r2SCAN+rVV10 run on PdAuBi6 (R-3) finished: heat of formation = -0.03 eV/atom